Calculated properties

| crystal | system | functional | remark | result |
|---|---|---|---|---|
| a shorted capacitor of wurtzite AlN (0001) between RuO2-ended SrRuO3(001) electrodes | 8 cation planes thick, cubic perovskite SrRuO3 strained to fit the film, single domain, planes counted from the interface that the polarization points away from | r2SCAN+rVV10 | not checked against measurements; an electrode reconstructed; an interface reacted | cation ⟨q_Bader⟩ in cation layer 7 2.40 e; cation ⟨q_Bader⟩ in cation layer 8 2.41 e |
| a shorted capacitor of polar (Pca21) Hf0.5Zr0.5O2 (001) between CoAl(110) electrodes | 8 cation planes thick, ordered alloy, CsCl-type CoAl strained to fit the film, abrupt single-domain model, polarization counted from cubic fluorite, polarized from bottom to top, with one O moved from the film's outermost layer into the electrode at the top interface, one per 79 Å², neutral cell, planes counted from the interface that the polarization points away from | r2SCAN+rVV10 | not checked against measurements; the electrode is strained by up to 6.9% | cation ⟨q_Bader⟩ in cation layer 7 2.66 e; cation ⟨q_Bader⟩ in cation layer 8 2.30 e |
| short-circuited SrRuO3/BaTiO3/SrRuO3 (001) capacitor with a tetragonal P4mm film and RuO2-terminated electrodes | 21 cation planes thick, ending in BaO, cubic perovskite SrRuO3 strained to fit the film, abrupt single-domain model, planes counted from the interface that the polarization points away from | r2SCAN+rVV10 | not checked against measurements | cation ⟨q_Bader⟩ in cation layer 7 1.56 e; cation ⟨q_Bader⟩ in cation layer 8 2.30 e; cation ⟨q_Bader⟩ in cation layer 9 1.56 e; cation ⟨q_Bader⟩ in cation layer 10 2.30 e; cation ⟨q_Bader⟩ in cation layer 11 1.56 e; cation ⟨q_Bader⟩ in cation layer 12 2.30 e |
| shorted PbTiO3-based FeCAP (P4mm phase, (001) orientation) with Pt(001) electrodes | 25 cation planes thick, ending in PbO, fcc Pt strained to fit the film, abrupt single-domain model, planes counted from the interface that the polarization points away from | r2SCAN+rVV10 | not checked against measurements | cation ⟨q_Bader⟩ in cation layer 7 1.43 e; cation ⟨q_Bader⟩ in cation layer 8 2.29 e; cation ⟨q_Bader⟩ in cation layer 9 1.43 e; cation ⟨q_Bader⟩ in cation layer 10 2.29 e; cation ⟨q_Bader⟩ in cation layer 11 1.43 e; cation ⟨q_Bader⟩ in cation layer 12 2.29 e |
| a shorted capacitor of polar (Pca21) Hf0.5Zr0.5O2 (001) between RuAl(110) electrodes | 8 cation planes thick, ordered alloy, CsCl-type RuAl strained to fit the film, abrupt single-domain model, polarization counted from cubic fluorite, polarized from bottom to top, with one O moved from the film's outermost layer into the electrode at the bottom interface, one per 79 Å², neutral cell, planes counted from the interface that the polarization points away from | r2SCAN+rVV10 | not checked against measurements | cation ⟨q_Bader⟩ in cation layer 7 2.66 e; cation ⟨q_Bader⟩ in cation layer 8 2.34 e |
| shorted thin-film capacitor of wurtzite-structured AlN(0001) with O-terminated IrO2(101) as top and bottom electrodes | 8 cation planes thick, rutile IrO2 strained to fit the film, single domain, planes counted from the interface that the polarization points away from | r2SCAN+rVV10 | not checked against measurements; an electrode reconstructed; an interface reacted | cation ⟨q_Bader⟩ in cation layer 7 2.40 e; cation ⟨q_Bader⟩ in cation layer 8 2.38 e |
| a shorted capacitor of tetragonal (P4mm) PbTiO3 (001) between SrO-ended SrRuO3(001) electrodes | 21 cation planes thick, ending in TiO2, cubic perovskite SrRuO3 strained to fit the film, abrupt single-domain model, planes counted from the interface that the polarization points away from | r2SCAN+rVV10 | not checked against measurements | cation ⟨q_Bader⟩ in cation layer 7 2.32 e; cation ⟨q_Bader⟩ in cation layer 8 1.44 e; cation ⟨q_Bader⟩ in cation layer 9 2.32 e; cation ⟨q_Bader⟩ in cation layer 10 1.44 e; cation ⟨q_Bader⟩ in cation layer 11 2.32 e; cation ⟨q_Bader⟩ in cation layer 12 1.44 e |
| short-circuited MoSi2/o-HfO2/MoSi2 heterostructure (polar Pca2_1 phase, Si-terminated electrodes, all layers (001)-oriented) | 8 cation planes thick, tetragonal MoSi2 strained to fit the film, abrupt single-domain model, polarization counted from cubic fluorite, planes counted from the interface that the polarization points away from | r2SCAN+rVV10 | not checked against measurements | cation ⟨q_Bader⟩ in cation layer 7 2.65 e; cation ⟨q_Bader⟩ in cation layer 8 2.40 e |
| shorted thin-film capacitor of wurtzite-structured Al0.67Sc0.33N(0001) with Ti-terminated TiN(111) as top and bottom electrodes | 8 cation planes thick, ordered alloy with zigzag chains of the rarer cation, at -2% biaxial strain, rock-salt TiN strained to fit the film, abrupt single-domain model, planes counted from the interface that the polarization points away from | r2SCAN+rVV10 | not checked against measurements; the electrode is strained by up to 7.5% | cation ⟨q_Bader⟩ in cation layer 7 2.22 e; cation ⟨q_Bader⟩ in cation layer 8 1.77 e |
| a shorted capacitor of wurtzite AlN (0001) between B-ended TiB2(0001) electrodes | 8 cation planes thick, AlB2-type TiB2 strained to fit the film, abrupt single-domain model, planes counted from the interface that the polarization points away from | r2SCAN+rVV10 | not checked against measurements | cation ⟨q_Bader⟩ in cation layer 7 2.40 e; cation ⟨q_Bader⟩ in cation layer 8 2.35 e |
| short-circuited Ir(111)/Hf0.5Zr0.5O2(111)/Ir(111) capacitor with the film in the ferroelectric Pca2_1 phase | d = 8 cation planes, ordered cation sublattice, fcc Ir strained to be commensurate with the film, one domain, abrupt junctions, P referred to cubic fluorite and pointing toward higher plane numbers | r2SCAN+rVV10 | not checked against measurements | cation ⟨q_Bader⟩ in cation layer 7 2.67 e; cation ⟨q_Bader⟩ in cation layer 8 2.55 e |
| a shorted capacitor of polar (Pca21) Hf0.5Zr0.5O2 (001) between Ti-ended TiN(111) electrodes | 8 cation planes thick, ordered alloy, rock-salt TiN strained to fit the film, abrupt single-domain model, polarization counted from cubic fluorite, polarized from bottom to top, with one O vacancy between cation planes 4 and 5 from the bottom, on a site that is threefold in the bulk, one per 79 Å², neutral cell, planes counted from the interface that the polarization points away from | r2SCAN+rVV10 | not checked against measurements; the film became distorted at an interface | cation ⟨q_Bader⟩ in cation layer 7 2.54 e; cation ⟨q_Bader⟩ in cation layer 8 1.96 e |
| short-circuited WN(0001)/Ga0.67Sc0.33N(0001)/WN(0001) capacitor with a wurtzite film and N-terminated electrodes | 8 cation planes thick, ordered alloy with zigzag chains of the rarer cation, NiAs-type WN strained to fit the film, abrupt single-domain model, planes counted from the interface that the polarization points away from | r2SCAN+rVV10 | not checked against measurements; an electrode reconstructed | cation ⟨q_Bader⟩ in cation layer 7 1.70 e; cation ⟨q_Bader⟩ in cation layer 8 1.73 e |
| a shorted capacitor of polar (Pca21) ZrO2 (001) between Si-ended NiSi2(001) electrodes | 8 cation planes thick, fluorite-type NiSi2 strained to fit the film, abrupt single-domain model, polarization counted from cubic fluorite, planes counted from the interface that the polarization points away from | r2SCAN+rVV10 | not checked against measurements; the electrode is strained by up to 5.8%; an electrode reconstructed | cation ⟨q_Bader⟩ in cation layer 7 2.67 e; cation ⟨q_Bader⟩ in cation layer 8 2.31 e |
| short-circuited metal-insulator-metal stack of hexagonal wurtzite AlN(0001) with SrO-terminated SrNbO3(001) on both sides | 8 cation planes thick, cubic perovskite SrNbO3 strained to fit the film, abrupt single-domain model, planes counted from the interface that the polarization points away from | r2SCAN+rVV10 | not checked against measurements; the electrode is strained by up to 5.7%; an electrode reconstructed | cation ⟨q_Bader⟩ in cation layer 7 2.39 e; cation ⟨q_Bader⟩ in cation layer 8 2.25 e |
| a shorted capacitor of wurtzite AlN (0001) between VN(110) electrodes | 8 cation planes thick, rock-salt VN strained to fit the film, abrupt single-domain model, planes counted from the interface that the polarization points away from | r2SCAN+rVV10 | not checked against measurements; the electrode is strained by up to 7.3%; an electrode reconstructed | cation ⟨q_Bader⟩ in cation layer 7 2.40 e; cation ⟨q_Bader⟩ in cation layer 8 2.32 e |
| a shorted capacitor of wurtzite Al0.75Sc0.25N (0001) between Zr-ended ZrB2(0001) electrodes | 8 cation planes thick, ordered alloy with zigzag chains of the rarer cation, AlB2-type ZrB2 strained to fit the film, abrupt single-domain model, planes counted from the interface that the polarization points away from | r2SCAN+rVV10 | not checked against measurements | cation ⟨q_Bader⟩ in cation layer 7 2.26 e; cation ⟨q_Bader⟩ in cation layer 8 1.46 e |
| shorted thin-film capacitor of wurtzite-structured Ga0.67Sc0.33N(0001) with N-terminated TaN(111) as top and bottom electrodes | 8-cation-layer monodomain film, minority cations ordered in zigzag chains, sharp interfaces, NaCl-type TaN electrodes strained to the film lattice, layer index increasing in the direction of the polarization | r2SCAN+rVV10 | not checked against measurements; the electrode is strained by up to 6.5%; an electrode reconstructed | cation ⟨q_Bader⟩ in cation layer 7 1.70 e; cation ⟨q_Bader⟩ in cation layer 8 1.72 e |
| wurtzite Al0.67Sc0.33N(0001) thin-film capacitor with its top and bottom Al(111) electrodes shorted together | 8 cation planes thick, ordered alloy with zigzag chains of the rarer cation, fcc Al strained to fit the film, abrupt single-domain model, with 1 N added for each outermost cation at its top interface, polarized away from the top interface, planes counted from the interface that the polarization points away from | r2SCAN+rVV10 | not checked against measurements; an electrode reconstructed | cation ⟨q_Bader⟩ in cation layer 7 2.23 e; cation ⟨q_Bader⟩ in cation layer 8 2.06 e |
| short-circuited W(110)/Hf0.5Zr0.5O2(001)/W(110) capacitor with a polar Pca2_1 film | 8 cation planes thick, ordered alloy, bcc W strained to fit the film, abrupt single-domain model, polarization counted from cubic fluorite, with Al in place of all the outermost cations and 1/2 O removed for each outermost cation at its top interface, polarized away from the top interface, planes counted from the interface that the polarization points away from | r2SCAN+rVV10 | not checked against measurements | cation ⟨q_Bader⟩ in cation layer 7 2.66 e; cation ⟨q_Bader⟩ in cation layer 8 2.31 e |
| wurtzite AlN(0001) thin-film capacitor with its top and bottom Cu(111) electrodes shorted together | single-domain film of 8 cation layers, sharp interfaces, fcc Cu electrodes strained to the film lattice, layer 1 at the interface P points away from | r2SCAN+rVV10 | not checked against measurements | cation ⟨q_Bader⟩ in cation layer 7 2.41 e; cation ⟨q_Bader⟩ in cation layer 8 2.27 e |
| a shorted capacitor of tetragonal (P4mm) KNbO3 (001) between Pd(001) electrodes | 17 cation planes thick, ending in KO, fcc Pd strained to fit the film, abrupt single-domain model, planes counted from the interface that the polarization points away from | r2SCAN+rVV10 | not checked against measurements | cation ⟨q_Bader⟩ in cation layer 7 0.83 e; cation ⟨q_Bader⟩ in cation layer 8 2.86 e; cation ⟨q_Bader⟩ in cation layer 9 0.83 e; cation ⟨q_Bader⟩ in cation layer 10 2.86 e; cation ⟨q_Bader⟩ in cation layer 11 0.83 e; cation ⟨q_Bader⟩ in cation layer 12 2.86 e |
| shorted PbTiO3-based FeCAP (P4mm phase, (001) orientation) with V(001) electrodes | 17 cation planes thick, ending in PbO, bcc V strained to fit the film, abrupt single-domain model, planes counted from the interface that the polarization points away from | r2SCAN+rVV10 | not checked against measurements; the electrode is strained by up to 7.9% | cation ⟨q_Bader⟩ in cation layer 7 1.42 e; cation ⟨q_Bader⟩ in cation layer 8 2.28 e; cation ⟨q_Bader⟩ in cation layer 9 1.42 e; cation ⟨q_Bader⟩ in cation layer 10 2.28 e; cation ⟨q_Bader⟩ in cation layer 11 1.42 e; cation ⟨q_Bader⟩ in cation layer 12 2.28 e |
| short-circuited Rh(110)/Hf0.5Zr0.5O2(001)/Rh(110) capacitor with a polar Pca2_1 film | d = 8 cation planes, ordered cation sublattice, fcc Rh strained to be commensurate with the film, one domain, abrupt junctions, P referred to cubic fluorite and pointing toward higher plane numbers | r2SCAN+rVV10 | not checked against measurements | cation ⟨q_Bader⟩ in cation layer 7 2.67 e; cation ⟨q_Bader⟩ in cation layer 8 2.44 e |
| metal–ferroelectric–metal stack (P4mm PbTiO3 (001) film, RhAl (001) electrodes with Rh termination, short-circuited) | 16 cation planes thick, ending in TiO2 below and PbO above, CsCl-type RhAl strained to fit the film, abrupt single-domain model, polarized away from the top interface, planes counted from the interface that the polarization points away from | r2SCAN+rVV10 | not checked against measurements; the electrode is strained by up to 7.8% | cation ⟨q_Bader⟩ in cation layer 7 1.43 e; cation ⟨q_Bader⟩ in cation layer 8 2.30 e; cation ⟨q_Bader⟩ in cation layer 9 1.43 e; cation ⟨q_Bader⟩ in cation layer 10 2.30 e; cation ⟨q_Bader⟩ in cation layer 11 1.43 e; cation ⟨q_Bader⟩ in cation layer 12 2.30 e |
| shorted PbTiO3-based FeCAP (P4mm phase, (001) orientation) with Pd(001) electrodes | 16 cation planes thick, ending in TiO2 below and PbO above, fcc Pd strained to fit the film, abrupt single-domain model, polarized toward the top interface, planes counted from the interface that the polarization points away from | r2SCAN+rVV10 | not checked against measurements | cation ⟨q_Bader⟩ in cation layer 7 2.29 e; cation ⟨q_Bader⟩ in cation layer 8 1.43 e; cation ⟨q_Bader⟩ in cation layer 9 2.29 e; cation ⟨q_Bader⟩ in cation layer 10 1.43 e; cation ⟨q_Bader⟩ in cation layer 11 2.29 e; cation ⟨q_Bader⟩ in cation layer 12 1.43 e |
| HfN/o-Hf0.5Zr0.5O2/HfN stack in short circuit ((001)-oriented Pca2_1 film, Hf-terminated (111) electrodes) | 8 cation planes thick, ordered alloy, rock-salt HfN strained to fit the film, abrupt single-domain model, polarization counted from cubic fluorite, planes counted from the interface that the polarization points away from | r2SCAN+rVV10 | not checked against measurements; the electrode is strained by up to 5.3%; the film became distorted at an interface | cation ⟨q_Bader⟩ in cation layer 7 2.56 e; cation ⟨q_Bader⟩ in cation layer 8 1.99 e |